Calculated properties

| Compound | System | Method | Remark | Optical effective mass of the electrons [m_e] | Unscreened plasma energy [eV] |
|---|---|---|---|---|---|
| S-doped cubic BN (F-43m) with 6.25% of the N sites substituted (5.3×10²¹ cm⁻³) | periodic dopants in the neutral charge state, lattice vectors of the r2SCAN-relaxed undoped host, spin-orbit effects omitted | LAK on r2SCAN geometries | the same calculation in HSE06 missed its lab check | 0.523 | 3.75 |
| heavily P-doped ZnO (P6₃mc) at a doping level of 5.9×10²⁰ cm⁻³ (1.39% of Zn replaced) | periodic doping, neutral charge state, lattice vectors held at pristine r2SCAN values, 3m symmetry at the dopant, SOC off | DFT-r2SCAN | the same calculation in HSE06 missed its lab check | 0.527 | 2.15 |